| Compound | Space group | Case | Method | Result |
|---|---|---|---|---|
| SnSi6C | #111 | (001) plane strained biaxially by +2.4%, remaining dimensions unchanged | MS2 | energy relative to the unstrained cell 15.61 meV/atom; mean in-plane stress, positive in tension 5.412 GPa |
| FeCrV4 | #123 | (001)-plane biaxial strain: +1% | PET-OMAD-S (machine-learned potential) | energy relative to the unstrained cell 2.865 meV/atom; mean in-plane stress, positive in tension 3.783 GPa |
| Bi2Mg2Sr | #139 | (001)-plane biaxial strain: +1% | PBEsol+D3 | energy relative to the unstrained cell 1.211 meV/atom; mean in-plane stress, positive in tension 0.641 GPa |
| wurtzite BP | - | (11-20)-plane biaxial strain: +0.75% | WC | energy relative to the unstrained cell 1.837 meV/atom; mean in-plane stress, positive in tension 3.249 GPa |
| Pt2BaAs | #122 | -3% strain applied along the [110] axis | r2SCAN meta-GGA | energy relative to the unstrained cell 2.779 meV/atom; uniaxial stress, positive in tension -1.077 GPa |
| GaIn2P3 | #119 | (001)-plane biaxial strain: -0.75% | DFT-LDA | energy relative to the unstrained cell 0.982 meV/atom; mean in-plane stress, positive in tension -0.820 GPa |
| B2NP | #156 | (11-20)-plane biaxial strain: +1.5% | WC | energy relative to the unstrained cell 7.032 meV/atom; mean in-plane stress, positive in tension 8.229 GPa |
| InNaK2I4 | #10 | +0.75% strain applied along the [010] axis | DFT-LDA | energy relative to the unstrained cell 0.088 meV/atom; uniaxial stress, positive in tension 0.101 GPa |
| Sn3Rh4Nb4Sb | #215 | (111)-plane biaxial strain: -0.5% | PET-OMat-S (machine-learned potential) | energy relative to the unstrained cell 0.718 meV/atom; mean in-plane stress, positive in tension -1.233 GPa |
| ordered Al0.5In0.5P0.25As0.25Sb0.5 | #8 | -1% strain applied along the [100] axis | r2SCAN meta-GGA | energy relative to the unstrained cell 0.872 meV/atom; uniaxial stress, positive in tension -0.997 GPa |
| GeSi5 | P3m1 | -2.25% biaxial strain in the (0001) plane | Tersoff (force field) | energy relative to the unstrained cell 13.96 meV/atom; mean in-plane stress, positive in tension -4.981 GPa |
| MoSeTe | #160 | (0001) plane strained biaxially by +3%, remaining dimensions unchanged | rev-vdW-DF2 | energy relative to the unstrained cell 21.38 meV/atom; mean in-plane stress, positive in tension 4.916 GPa |
| ZnRb2GeSe4 | #121 | (100)-plane biaxial strain: -3% | BEEF-vdW | energy relative to the unstrained cell 9.778 meV/atom; mean in-plane stress, positive in tension -1.751 GPa |
| zinc-blende BeO | - | (110)-plane biaxial strain: +1% | SevenNet-0 (machine-learned potential) | energy relative to the unstrained cell 2.123 meV/atom; mean in-plane stress, positive in tension 4.722 GPa |
| Ge2Si | #141 | (110) plane strained biaxially by +2%, remaining dimensions unchanged | Tersoff (force field) | energy relative to the unstrained cell 10.05 meV/atom; mean in-plane stress, positive in tension 3.554 GPa |
| Al3Ga2InAs4Sb2 | #8 | +1.5% strain applied along the [100] axis | DFT (PBEsol) | energy relative to the unstrained cell 1.528 meV/atom; uniaxial stress, positive in tension 1.279 GPa |
| Zn2LaMg2 | #139 | (110) plane strained biaxially by -3%, remaining dimensions unchanged | SevenNet-l3i5 (machine-learned potential) | energy relative to the unstrained cell 15.29 meV/atom; mean in-plane stress, positive in tension -3.804 GPa |
| Al2GaAs3 | #119 | (110)-plane biaxial strain: +2.4% | PET-OMAD-S (machine-learned potential) | energy relative to the unstrained cell 7.592 meV/atom; mean in-plane stress, positive in tension 2.184 GPa |
| B4P3Sb | #38 | +1.5% strain applied along the [100] axis | DFT (PBEsol) | energy relative to the unstrained cell 2.788 meV/atom; uniaxial stress, positive in tension 4.552 GPa |
| CdZn4Se4Te | R3m | +1.6% biaxial strain in the (11-20) plane | r2SCAN meta-GGA | energy relative to the unstrained cell 4.297 meV/atom; mean in-plane stress, positive in tension 1.704 GPa |
| Si | Ia-3 | +2.4% uniaxial strain along [111] | vdW-DF3-opt1 | energy relative to the unstrained cell 5.047 meV/atom; uniaxial stress, positive in tension 3.696 GPa |
| SnCd4Se5 | I-4 | +1% biaxial strain in the (001) plane | r2SCAN meta-GGA | energy relative to the unstrained cell 0.591 meV/atom; mean in-plane stress, positive in tension 0.304 GPa |
| ordered MgAl0.5Ga1.5O4 | #166 | applied [11-20]–[1-100] shear of +3% | PET-MAD-S 1.6 (machine-learned potential) | energy relative to the unstrained cell 2.802 meV/atom; shear stress 2.946 GPa |
| ordered InP0.5As0.5 | #156 | (0001) plane strained biaxially by +2.4%, remaining dimensions unchanged | DFT (PBEsol) | energy relative to the unstrained cell 13.02 meV/atom; mean in-plane stress, positive in tension 3.099 GPa |